Simulation summary

BaGe3Te4 in #6; PET-OMat-S (machine-learned potential); K0: 28 GPa
U3O8 in P-62m, started as P-62m; HSE06; magnetic moment per atom: 0.18 μB/atom
LiHfCoGe in #216; MACE-MPA-0 (machine-learned potential); formation energy: -0.50 eV per atom
PtTl2F6 in #164; r2SCAN; calculated lowest direct bandgap: 2.682 eV
ScAl3N4 in #215; HSE06; cell parameter a: 4.496 angstrom; mass per unit volume: 3.324 g cm⁻³; mean nearest-neighbour distance: 1.932 angstrom
Zn3SSeTe in #44; MACE-MPA-0 (machine-learned potential); average volume per atom: 24.4 Å³/atom
YCuSTe in #14; HSE06; calculated bandgap: 1.18 eV
AgCd2GaS2Se2 in #8; LMBJ; calculated bandgap: 1.07 eV
Mg2RuIn in P63/mmc; PBEsol; formation energy: -0.04 eV per atom
SiH3Cl in #36; TASK (remark: doubtful); direction-averaged hole mass mh (harmonic mean): 2.025 m_e
VNbWRu3 in #99; r2SCAN; density of states within about 0.2 eV of the Fermi energy: 0.861 states/eV per atom
RbPbBi in #186, +1% biaxial strain in the (11-20) plane; HSE06; cell parameter a: 4.737 angstrom; unit-cell parameter c: 13.58 angstrom; mass per unit volume: 6.369 g cm⁻³; mean nearest-neighbour distance: 3.294 angstrom; smallest first-neighbour distance of bismuth: 3.082 angstrom; d_max from Bi to its first coordination shell: 3.097 angstrom